First-principles data

Within DFT-PBEsol, the band of the umbrella of CH3 bonded to O (2 modes per cell) at the reacting site after the step O-Hf(OMe)3* + H2S → O-Hf(OMe)2(SH)* + MeOH (earlier: Hf(OMe)4 monomer binds at O-H and loses OMe as MeOH) on α-cristobalite SiO2(101) with 4.9 single silanols per nm² (1.6 nm² cell) (remark: not checked against measurements; the product may have lower forms; rough, from few k-points) is found to have a sum of the two in-plane components of the infrared intensity per cell of 1.7 km/mol.